{"formula": "Si3CGe2", "sg": "P3m1", "xc": "DFT (PBEsol)", "density of states within about 0.2 eV of the Fermi energy [states/eV per atom]": 0.141}